Crystal & System & Method & Remark & Result & experiment \\
\hline
Sm–AlN(0001) interface & - & r²SCAN with HSE06 band edges & this method failed its lab check; 4f levels left out & Schottky barrier to the conduction band 1.19 eV; Schottky barrier to the valence band 4.42 eV & - \\
NiAl–CdZnTe2(110) interface & - & r²SCAN with HSE06 band edges & this method failed a lab check: a barrier's change between two contacts on one III–V crystal; this method failed a lab check: a barrier's change between two nitrides or other such compounds on Si or Ge & Schottky barrier to the conduction band 0.52 eV; Schottky barrier to the valence band 0.96 eV & - \\
Ag(001)/TeO2(100) & - & r²SCAN+rVV10 with HSE06 band edges & - & Schottky barrier to the conduction band 1.37 eV & - \\
Sb–Si(100) interface & - & r²SCAN with HSE06 band edges & - & Schottky barrier to the conduction band 0.23 eV; Schottky barrier to the valence band 0.89 eV & Sb on Si: Schottky barrier for electrons 0.3 eV (100 to 200 K, n-type, polycrystalline contact, (111) and (100) faces, C-V), Schottky barrier for holes 0.73 eV (p-type, polycrystalline contact) \\
YH2–AlGaN2(000-1) interface & - & r²SCAN with HSE06 band edges & this method failed its lab check & Schottky barrier to the conduction band 1.12 eV; Schottky barrier to the valence band 3.06 eV & - \\
Zn in place of Ga at the interface of Al(001) on GaAs(001), ending in As & 1.56×10¹⁴ per cm² & HSE06 & an idealized interface; the same calculation in r2SCAN failed its lab check on Si and Ge & n-type Schottky barrier ΦBn 1.22 eV; valence-band Schottky barrier 0.13 eV & - \\
film of amorphous Si0.7Ti0.3O1.22N0.52 on GaN & - & r²SCAN with hybrid band edges & a learned potential made the glass; this method failed a lab check: barrier for electrons & ΔEc (Si0.7Ti0.3O1.22N0.52 relative to GaN) 1.827 eV & - \\
Zr2Si–AlGaN2(10-10) interface & - & r²SCAN with HSE06 band edges & this method failed its lab check & Schottky barrier to the conduction band 1.51 eV; Schottky barrier to the valence band 2.67 eV & - \\